Simulation summary

compound & case & method & remark & result \\
\hline
bare RuAl(110) & C atom (in C5MoO5; bonded to O and Mo; one of 2 alike) of reacted Mo(CO)6 (split into C5MoO5 (on Al and Ru) and CO (on Al and Ru)), coverage 1.00 per nm² & r2SCAN ΔSCF on r2SCAN+rVV10 geometries & not checked against measurements; other products may be lower & C 1s core-level shift (work function of the adsorbate-free surface added) with respect to C bound to O and Mo in gaseous molybdenum hexacarbonyl -2.93 eV; initial-state part of the C 1s shift (relative to C bonded to O and Mo in gaseous hexacarbonylmolybdenum, after adding the adsorbate-free surface's work function) -0.49 eV; final-state (screening) part of the C 1s shift (relative to C bonded to O and Mo in gaseous hexacarbonylmolybdenum, after adding the adsorbate-free surface's work function) -2.44 eV \\
bare Mo(110) surface & reaction Si(NCO)4 → Si(NCO)3* + NCO*, simulation cell cross-section 1.12 nm² & RPBE//r2SCAN+rVV10 & not checked against measurements & adsorbed-product state energy with respect to the isolated reactants -1.66 eV \\